Within B2GP-PLYP-D3(BJ)//ωB97X-D3(BJ), gaseous Ni(C2H4)(CO)2 (name: dicarbonyl(ethylene)nickel) (remark: not checked against measurements) is found to have a vertical electron affinity of -0.05 eV, an adiabatic electron affinity of 0.12 eV and an anion vertical detachment energy of 0.22 eV.

Within PBE0-D3(BJ)//ωB97X-D3(BJ), gaseous SiCl2 (name: silicon dichloride) (remark: not checked against measurements) is found to have a vertical electron affinity of 1.04 eV and an anion vertical detachment energy of 1.52 eV.

Within B2GP-PLYP-D3(BJ)//ωB97X-D3(BJ), gaseous IrHCl (name: chlorohydridoiridium) (remark: not checked against measurements; not a one-electron transition, so may not be a spectrum's first strong band) is found to have a vertical electron affinity of 1.70 eV.

Within ωB97M-V//ωB97X-D3(BJ), gaseous LaI2 (name: lanthanum diiodide) (remark: not checked against measurements; probably a little low, as the bonds to iodine come out too short) is found to have a vertical electron affinity of 1.30 eV and an anion vertical detachment energy of 1.65 eV.

gaseous GaBrI (name: bromoiodogallium) was studied in r2SCAN-D4//ωB97X-D3(BJ) (remark: not checked against measurements; probably a little low, as the bonds to iodine come out too short), where its vertical electron affinity equals 2.35 eV and its anion vertical detachment energy equals 3.40 eV.

gaseous CBr2 (name: dibromomethylene) was studied in CCSD(T)//ωB97X-D3(BJ) (remark: not checked against measurements), where its vertical electron affinity equals 1.53 eV, its adiabatic electron affinity equals 1.92 eV and its anion vertical detachment energy equals 2.16 eV.

Within r2SCAN-D4//ωB97X-D3(BJ), gaseous Ni(PF3)2 (name: bis(trifluorophosphine)nickel) (remark: not checked against measurements) is found to have a vertical electron affinity of 0.82 eV.

gaseous RuClBr3 (name: tribromochlororuthenium) was studied in B2GP-PLYP-D3(BJ)//ωB97X-D3(BJ) (remark: not checked against measurements; spin-contaminated), where its vertical electron affinity equals 2.68 eV.